Formula  System  Functional  Remark  Result
the gas-phase oxidative addition MoI4 + N2H4 → Mo(NH2)2I4  -  transition-state theory with Eckart tunneling on ωB97M-V//ωB97X-D3(BJ)  this method missed its lab check on rates; a lower saddle may exist; needs a change of spin, so may be far slower; may be far slower at low pressure; a path in another spin may be far faster  log10 of the HPL rate coefficient (cm³ molecule⁻¹ s⁻¹) on the triplet PES at 100 °C -25.8; log10 of the HPL rate coefficient (cm³ molecule⁻¹ s⁻¹) on the triplet PES at 200 °C -23.4; log10 of the HPL rate coefficient (cm³ molecule⁻¹ s⁻¹) on the triplet PES at 300 °C -21.7; log10 of the HPL rate coefficient (cm³ molecule⁻¹ s⁻¹) on the triplet PES at 400 °C -20.5
vapor-phase ligand metathesis of GeH2Cl2 with SiH4 giving GeH3Cl and SiH3Cl  -  transition-state theory with Eckart tunneling on r2SCAN-D4//ωB97X-D3(BJ)  not checked against measurements  log₁₀[k∞(100 °C)/(cm³ molec⁻¹ s⁻¹)] -34.1; log₁₀[k∞(200 °C)/(cm³ molec⁻¹ s⁻¹)] -29.6; log₁₀[k∞(300 °C)/(cm³ molec⁻¹ s⁻¹)] -26.6; log₁₀[k∞(400 °C)/(cm³ molec⁻¹ s⁻¹)] -24.4
gas-phase reaction Hf(CH3CH(CH3)O)4 + SiH3NHSiH3 → Hf(CH3CH(CH3)O)3(N(SiH3)2) + CH3CH(CH3)OH  second reactant: a molecular model of an imide bridge; surface modeled: silicon nitride  transition-state theory with Eckart tunneling on r2SCAN-D4//ωB97X-D3(BJ)  not checked against measurements; overstated, as the saddle lies below the reactants  log₁₀[k∞(100 °C)/(cm³ molec⁻¹ s⁻¹)] -17.7; log₁₀[k∞(200 °C)/(cm³ molec⁻¹ s⁻¹)] -17.7; log₁₀[k∞(300 °C)/(cm³ molec⁻¹ s⁻¹)] -17.6; log₁₀[k∞(400 °C)/(cm³ molec⁻¹ s⁻¹)] -17.6
the gas-phase protolysis WBr5 + HCOOH → W(HCOO)Br4 + HBr  -  transition-state theory with Eckart tunneling on PBE0-D3(BJ)//ωB97X-D3(BJ)  the same calculation in ωB97M-V missed its lab check on rates; strong spin-orbit coupling is left out  log₁₀[k∞(100 °C)/(cm³ molec⁻¹ s⁻¹)] -16.8; log₁₀[k∞(200 °C)/(cm³ molec⁻¹ s⁻¹)] -16.3; log₁₀[k∞(300 °C)/(cm³ molec⁻¹ s⁻¹)] -16.0; log₁₀[k∞(400 °C)/(cm³ molec⁻¹ s⁻¹)] -15.7
vapor-phase ligand metathesis of Si(CH3)3(OCH3) with Al(CH3)3 giving Si(CH3)4 and Al(CH3O)(CH3)2  -  transition-state theory with Eckart tunneling on ωB97M-V//ωB97X-D3(BJ)  not checked against measurements  log₁₀[k∞(100 °C)/(cm³ molec⁻¹ s⁻¹)] -23.7; log₁₀[k∞(200 °C)/(cm³ molec⁻¹ s⁻¹)] -22.1; log₁₀[k∞(300 °C)/(cm³ molec⁻¹ s⁻¹)] -21.1; log₁₀[k∞(400 °C)/(cm³ molec⁻¹ s⁻¹)] -20.3
formation of Ru(SiClF2)Cl(CO)3 from RuCl2(CO)3 and SiF2 via gas-phase insertion  -  transition-state theory with Eckart tunneling on PW6B95-D3(BJ)//ωB97X-D3(BJ) (ωB97X-V for some structures)  the same calculation in ωB97M-V missed its lab check on rates; in ωB97M-V at 300 °C it's limited by collisions, so only an upper bound; part of the path wasn't followed, so the barrier may be higher; overstated, as the saddle lies below the reactants; may be far slower at low pressure  log₁₀[k∞(100 °C)/(cm³ molec⁻¹ s⁻¹)] -9.5; log₁₀[k∞(200 °C)/(cm³ molec⁻¹ s⁻¹)] -9.5; log₁₀[k∞(300 °C)/(cm³ molec⁻¹ s⁻¹)] -9.4; log₁₀[k∞(400 °C)/(cm³ molec⁻¹ s⁻¹)] -9.4
homogeneous gas-phase protolytic reaction between AlFI2 and HI producing AlI3 and HF  -  transition-state theory with Eckart tunneling on CCSD(T)//ωB97X-D3(BJ)  the same calculation in ωB97M-V missed its lab check on rates; its basis overbinds saddles with such heavy atoms, so the barrier is probably too low  log₁₀[k∞(100 °C)/(cm³ molec⁻¹ s⁻¹)] -15.5; log₁₀[k∞(200 °C)/(cm³ molec⁻¹ s⁻¹)] -15.1; log₁₀[k∞(300 °C)/(cm³ molec⁻¹ s⁻¹)] -14.8; log₁₀[k∞(400 °C)/(cm³ molec⁻¹ s⁻¹)] -14.6
vapor-phase ligand metathesis of GeCl4 with SiF4 giving GeCl3F and SiClF3  -  transition-state theory with Eckart tunneling on PW6B95-D3(BJ)//ωB97X-D3(BJ)  not checked against measurements  log₁₀[k∞(100 °C)/(cm³ molec⁻¹ s⁻¹)] -37.1; log₁₀[k∞(200 °C)/(cm³ molec⁻¹ s⁻¹)] -32.2; log₁₀[k∞(300 °C)/(cm³ molec⁻¹ s⁻¹)] -29.0; log₁₀[k∞(400 °C)/(cm³ molec⁻¹ s⁻¹)] -26.7
gas-phase oxidative addition Rh(hfac)(CO) + CH3OH → RhH(CH3O)(hfac)(CO)  hfac: hexafluoroacetylacetonate  transition-state theory with Eckart tunneling on PBE0-D3(BJ)//ωB97X-D3(BJ)  the same calculation in ωB97M-V missed its lab check on rates; may be far slower at low pressure  log₁₀[k∞(100 °C)/(cm³ molec⁻¹ s⁻¹)] -16.2; log₁₀[k∞(200 °C)/(cm³ molec⁻¹ s⁻¹)] -16.0; log₁₀[k∞(300 °C)/(cm³ molec⁻¹ s⁻¹)] -15.7; log₁₀[k∞(400 °C)/(cm³ molec⁻¹ s⁻¹)] -15.5
gas-phase protolysis MoCp2Cl2 + CH3OH → Mo(CH3O)CpCl2 + CpH  -  transition-state theory with Eckart tunneling on r2SCAN-D4//ωB97X-D3(BJ)  the same calculation in ωB97M-V missed its lab check on rates; needs a change of spin, so may be far slower; another path, which needs no crossing of spins, may set the rate  log10 of the HPL rate coefficient (cm³ molecule⁻¹ s⁻¹) on the triplet PES at 100 °C -22.6; log10 of the HPL rate coefficient (cm³ molecule⁻¹ s⁻¹) on the triplet PES at 200 °C -20.8; log10 of the HPL rate coefficient (cm³ molecule⁻¹ s⁻¹) on the triplet PES at 300 °C -19.6; log10 of the HPL rate coefficient (cm³ molecule⁻¹ s⁻¹) on the triplet PES at 400 °C -18.8
vapor-phase ligand metathesis of SiF4 with GeH4 giving SiHF3 and GeH3F  -  transition-state theory with Eckart tunneling on ωB97M-V//ωB97X-D3(BJ)  not checked against measurements  log₁₀[k∞(100 °C)/(cm³ molec⁻¹ s⁻¹)] -39.2; log₁₀[k∞(200 °C)/(cm³ molec⁻¹ s⁻¹)] -33.5; log₁₀[k∞(300 °C)/(cm³ molec⁻¹ s⁻¹)] -29.7; log₁₀[k∞(400 °C)/(cm³ molec⁻¹ s⁻¹)] -27.1
gas-phase abstraction Sc(Me-amd)Cp2 + H → Sc(CH3NC(CH3)NCH2)Cp2 + H2  Me-amd: N,N'-dimethylacetamidinate  transition-state theory with Eckart tunneling on PW6B95-D3(BJ)//ωB97X-D3(BJ)  not checked against measurements  log₁₀[k∞(100 °C)/(cm³ molec⁻¹ s⁻¹)] -11.5; log₁₀[k∞(200 °C)/(cm³ molec⁻¹ s⁻¹)] -11.4; log₁₀[k∞(300 °C)/(cm³ molec⁻¹ s⁻¹)] -11.4; log₁₀[k∞(400 °C)/(cm³ molec⁻¹ s⁻¹)] -11.3
homogeneous gas-phase protolytic reaction between SiBr4 and PH3 producing PH2SiBr3 and HBr  -  transition-state theory with Eckart tunneling on r2SCAN-D4//ωB97X-D3(BJ)  the same calculation in ωB97M-V missed its lab check on rates  log₁₀[k∞(100 °C)/(cm³ molec⁻¹ s⁻¹)] -31.0; log₁₀[k∞(200 °C)/(cm³ molec⁻¹ s⁻¹)] -27.2; log₁₀[k∞(300 °C)/(cm³ molec⁻¹ s⁻¹)] -24.8; log₁₀[k∞(400 °C)/(cm³ molec⁻¹ s⁻¹)] -23.0
homogeneous gas-phase protolytic reaction between MoOCl3F and HF producing MoOCl2F2 and HCl  -  transition-state theory with Eckart tunneling on PBE0-D3(BJ)//ωB97X-D3(BJ)  the same calculation in ωB97M-V missed its lab check on rates  log₁₀[k∞(100 °C)/(cm³ molec⁻¹ s⁻¹)] -17.5; log₁₀[k∞(200 °C)/(cm³ molec⁻¹ s⁻¹)] -16.7; log₁₀[k∞(300 °C)/(cm³ molec⁻¹ s⁻¹)] -16.0; log₁₀[k∞(400 °C)/(cm³ molec⁻¹ s⁻¹)] -15.6
the gas-phase protolysis W(CH3O)Cl4 + CH3OH → W(CH3O)2Cl3 + HCl  -  transition-state theory with Eckart tunneling on PW6B95-D3(BJ)//ωB97X-D3(BJ)  the same calculation in ωB97M-V missed its lab check on rates; overstated, as the saddle lies below the reactants; strong spin-orbit coupling is left out  log₁₀[k∞(100 °C)/(cm³ molec⁻¹ s⁻¹)] -13.2; log₁₀[k∞(200 °C)/(cm³ molec⁻¹ s⁻¹)] -13.6; log₁₀[k∞(300 °C)/(cm³ molec⁻¹ s⁻¹)] -13.7; log₁₀[k∞(400 °C)/(cm³ molec⁻¹ s⁻¹)] -13.8
gas-phase abstraction Ir(ethylcyclopentadienyl)(CO)2 + NH2 → Ir(cyclo[C(CH2CH2)CHCHCHCH])(CO)2 + NH3  -  transition-state theory with Eckart tunneling on PBE0-D3(BJ)//ωB97X-D3(BJ)  not checked against measurements  log₁₀[k∞(100 °C)/(cm³ molec⁻¹ s⁻¹)] -15.4; log₁₀[k∞(200 °C)/(cm³ molec⁻¹ s⁻¹)] -15.1; log₁₀[k∞(300 °C)/(cm³ molec⁻¹ s⁻¹)] -14.9; log₁₀[k∞(400 °C)/(cm³ molec⁻¹ s⁻¹)] -14.6
homogeneous gas-phase protolytic reaction between Sn(CH3)4 and HCl producing Sn(CH3)3Cl and CH4  -  transition-state theory with Eckart tunneling on r2SCAN-D4//ωB97X-D3(BJ)  the same calculation in ωB97M-V missed its lab check on rates  log₁₀[k∞(100 °C)/(cm³ molec⁻¹ s⁻¹)] -21.7; log₁₀[k∞(200 °C)/(cm³ molec⁻¹ s⁻¹)] -19.8; log₁₀[k∞(300 °C)/(cm³ molec⁻¹ s⁻¹)] -18.5; log₁₀[k∞(400 °C)/(cm³ molec⁻¹ s⁻¹)] -17.6
homogeneous gas-phase protolytic reaction between GeCl4 and (CH3)3CNH2 producing GeCl3NHC(CH3)3 and HCl  -  transition-state theory with Eckart tunneling on r2SCAN-D4//ωB97X-D3(BJ)  the same calculation in ωB97M-V missed its lab check on rates  log₁₀[k∞(100 °C)/(cm³ molec⁻¹ s⁻¹)] -20.5; log₁₀[k∞(200 °C)/(cm³ molec⁻¹ s⁻¹)] -19.4; log₁₀[k∞(300 °C)/(cm³ molec⁻¹ s⁻¹)] -18.7; log₁₀[k∞(400 °C)/(cm³ molec⁻¹ s⁻¹)] -18.2
vapor-phase oxidative addition (OA) step Pt(CH3)2(CO)2 + Si2H6 → Pt(SiH3)2(CH3)2(CO)2  -  transition-state theory with Eckart tunneling on PW6B95-D3(BJ)//ωB97X-D3(BJ)  the same calculation in ωB97M-V missed its lab check on rates; may be far slower at low pressure  log₁₀[k∞(100 °C)/(cm³ molec⁻¹ s⁻¹)] -27.3; log₁₀[k∞(200 °C)/(cm³ molec⁻¹ s⁻¹)] -24.7; log₁₀[k∞(300 °C)/(cm³ molec⁻¹ s⁻¹)] -23.0; log₁₀[k∞(400 °C)/(cm³ molec⁻¹ s⁻¹)] -21.8
the gas-phase ligand exchange Ir(EtCp)(CO)2 + AlH3 → IrH(CO)2 + AlH2(EtCp)  -  transition-state theory with Eckart tunneling on r2SCAN-D4//ωB97X-D3(BJ)  not checked against measurements; in ωB97M-V at 300 °C it's limited by the products' separation, so only an upper bound; one step's saddle wasn't found in DFT  log₁₀[k∞(100 °C)/(cm³ molec⁻¹ s⁻¹)] -21.4; log₁₀[k∞(200 °C)/(cm³ molec⁻¹ s⁻¹)] -18.3; log₁₀[k∞(300 °C)/(cm³ molec⁻¹ s⁻¹)] -16.5; log₁₀[k∞(400 °C)/(cm³ molec⁻¹ s⁻¹)] -15.8
the gas-phase protolysis TaBr3Cl2 + HCl → TaBr2Cl3 + HBr  -  transition-state theory with Eckart tunneling on PW6B95-D3(BJ)//ωB97X-D3(BJ)  the same calculation in ωB97M-V missed its lab check on rates  log₁₀[k∞(100 °C)/(cm³ molec⁻¹ s⁻¹)] -15.5; log₁₀[k∞(200 °C)/(cm³ molec⁻¹ s⁻¹)] -15.0; log₁₀[k∞(300 °C)/(cm³ molec⁻¹ s⁻¹)] -14.6; log₁₀[k∞(400 °C)/(cm³ molec⁻¹ s⁻¹)] -14.3
the gas-phase reaction Mo(MeCp)(CO)2(NO) + Si(NH2)4 → Mo(NHSi(NH2)3)(CO)2(NO) + MeCpH  second reactant: a molecular model of an amino group; surface modeled: silicon nitride; MeCpH: 1-methylcyclopentadiene  transition-state theory with Eckart tunneling on r2SCAN-D4//ωB97X-D3(BJ) (ωB97X-V for some structures)  not checked against measurements; another of the model's groups binds in the highest saddle, which may lie too low  log₁₀[k∞(100 °C)/(cm³ molec⁻¹ s⁻¹)] -26.6; log₁₀[k∞(200 °C)/(cm³ molec⁻¹ s⁻¹)] -24.4; log₁₀[k∞(300 °C)/(cm³ molec⁻¹ s⁻¹)] -23.0; log₁₀[k∞(400 °C)/(cm³ molec⁻¹ s⁻¹)] -21.9
the gas-phase oxygen transfer TaHCp2 + N2O → TaH(O)Cp2 + N2  -  transition-state theory with Eckart tunneling on ωB97M-V//ωB97X-D3(BJ)  this method missed its lab check on rates; needs a change of spin, so may be far slower; another path, which needs no crossing of spins, may set the rate; overstated, as the saddle lies below the reactants; strong spin-orbit coupling is left out; a far lower saddle may exist  log10 of the high-pressure-limit rate constant (cm³ molecule⁻¹ s⁻¹) for the singlet pathway at 100 °C -15.0; log10 of the high-pressure-limit rate constant (cm³ molecule⁻¹ s⁻¹) for the singlet pathway at 200 °C -14.9; log10 of the high-pressure-limit rate constant (cm³ molecule⁻¹ s⁻¹) for the singlet pathway at 300 °C -14.8; log10 of the high-pressure-limit rate constant (cm³ molecule⁻¹ s⁻¹) for the singlet pathway at 400 °C -14.8
the gas-phase protolysis MoHCl3 + H2 → MoH2Cl2 + HCl  -  transition-state theory with Eckart tunneling on r2SCAN-D4//ωB97X-D3(BJ)  the same calculation in ωB97M-V missed its lab check on rates  log₁₀[k∞(100 °C)/(cm³ molec⁻¹ s⁻¹)] -28.8; log₁₀[k∞(200 °C)/(cm³ molec⁻¹ s⁻¹)] -25.1; log₁₀[k∞(300 °C)/(cm³ molec⁻¹ s⁻¹)] -22.7; log₁₀[k∞(400 °C)/(cm³ molec⁻¹ s⁻¹)] -20.9
vapor-phase ligand metathesis of SiBr4 with SiH2Cl2 giving SiHBr3 and SiHBrCl2  -  transition-state theory with Eckart tunneling on ωB97M-V//ωB97X-D3(BJ)  not checked against measurements  log₁₀[k∞(100 °C)/(cm³ molec⁻¹ s⁻¹)] -40.5; log₁₀[k∞(200 °C)/(cm³ molec⁻¹ s⁻¹)] -35.1; log₁₀[k∞(300 °C)/(cm³ molec⁻¹ s⁻¹)] -31.6; log₁₀[k∞(400 °C)/(cm³ molec⁻¹ s⁻¹)] -29.1
gas-phase reaction MoCl5 + SiH3OH → Mo(OSiH3)Cl4 + HCl  second reactant: a molecular model of a lone silanol, in its smallest model; surface modeled: silica  transition-state theory with Eckart tunneling on ωB97M-V//ωB97X-D3(BJ)  not checked against measurements  log₁₀[k∞(100 °C)/(cm³ molec⁻¹ s⁻¹)] -16.4; log₁₀[k∞(200 °C)/(cm³ molec⁻¹ s⁻¹)] -16.1; log₁₀[k∞(300 °C)/(cm³ molec⁻¹ s⁻¹)] -15.9; log₁₀[k∞(400 °C)/(cm³ molec⁻¹ s⁻¹)] -15.7
gas-phase ligand exchange Rh(hfac)(CO)2 + SiH2Cl2 → RhH(CO)2 + SiHCl2OC(CF3)(CHC(CF3)(O))  hfac: hexafluoroacetylacetonate  transition-state theory with Eckart tunneling on PBE0-D3(BJ)//ωB97X-D3(BJ)  not checked against measurements  log₁₀[k∞(100 °C)/(cm³ molec⁻¹ s⁻¹)] -27.0; log₁₀[k∞(200 °C)/(cm³ molec⁻¹ s⁻¹)] -24.6; log₁₀[k∞(300 °C)/(cm³ molec⁻¹ s⁻¹)] -23.1; log₁₀[k∞(400 °C)/(cm³ molec⁻¹ s⁻¹)] -22.0
homogeneous gas-phase protolytic reaction between Mo(CH3O)Cl3 and CH3OH producing Mo(CH3O)2Cl2 and HCl  -  transition-state theory with Eckart tunneling on r2SCAN-D4//ωB97X-D3(BJ)  the same calculation in ωB97M-V missed its lab check on rates; overstated, as the saddle lies below the reactants  log₁₀[k∞(100 °C)/(cm³ molec⁻¹ s⁻¹)] -12.5; log₁₀[k∞(200 °C)/(cm³ molec⁻¹ s⁻¹)] -12.7; log₁₀[k∞(300 °C)/(cm³ molec⁻¹ s⁻¹)] -13.0; log₁₀[k∞(400 °C)/(cm³ molec⁻¹ s⁻¹)] -13.2
reaction of MoBr4 with Si2Cl6 to form Mo(SiCl3)Br3 and SiBrCl3 in the gas phase  -  transition-state theory with Eckart tunneling on PW6B95-D3(BJ)//ωB97X-D3(BJ)  not checked against measurements  log₁₀[k∞(100 °C)/(cm³ molec⁻¹ s⁻¹)] -36.3; log₁₀[k∞(200 °C)/(cm³ molec⁻¹ s⁻¹)] -31.9; log₁₀[k∞(300 °C)/(cm³ molec⁻¹ s⁻¹)] -29.0; log₁₀[k∞(400 °C)/(cm³ molec⁻¹ s⁻¹)] -26.9
vapor-phase ligand metathesis of HfH2(CH3O)2 with SiH4 giving HfH3(CH3O) and SiH3OCH3  -  transition-state theory with Eckart tunneling on CCSD(T)//ωB97X-D3(BJ)  not checked against measurements; its basis overbinds saddles with such heavy atoms, so the barrier is probably too low  log₁₀[k∞(100 °C)/(cm³ molec⁻¹ s⁻¹)] -27.0; log₁₀[k∞(200 °C)/(cm³ molec⁻¹ s⁻¹)] -23.1; log₁₀[k∞(300 °C)/(cm³ molec⁻¹ s⁻¹)] -20.7; log₁₀[k∞(400 °C)/(cm³ molec⁻¹ s⁻¹)] -19.2
gas-phase AlH(CH3)2 + HN(CH3)2 ⟶ AlH(N(CH3)2)(CH3) + CH4  -  transition-state theory with Eckart tunneling on PBE0-D3(BJ)//ωB97X-D3(BJ)  the same calculation in ωB97M-V missed its lab check on rates  log₁₀[k∞(100 °C)/(cm³ molec⁻¹ s⁻¹)] -14.8; log₁₀[k∞(200 °C)/(cm³ molec⁻¹ s⁻¹)] -14.7; log₁₀[k∞(300 °C)/(cm³ molec⁻¹ s⁻¹)] -14.6; log₁₀[k∞(400 °C)/(cm³ molec⁻¹ s⁻¹)] -14.5
gas-phase protolysis Ru(Me-amd)2(CO)2 + HCOOH → Ru(Me-amd)(HCOO)(CO)2 + HMe-amd  HMe-amd: N,N'-dimethylacetamidine, Me-amd: N,N'-dimethylacetamidinate  transition-state theory with Eckart tunneling on r2SCAN-D4//ωB97X-D3(BJ)  the same calculation in ωB97M-V missed its lab check on rates  log₁₀[k∞(100 °C)/(cm³ molec⁻¹ s⁻¹)] -16.3; log₁₀[k∞(200 °C)/(cm³ molec⁻¹ s⁻¹)] -16.1; log₁₀[k∞(300 °C)/(cm³ molec⁻¹ s⁻¹)] -15.9; log₁₀[k∞(400 °C)/(cm³ molec⁻¹ s⁻¹)] -15.8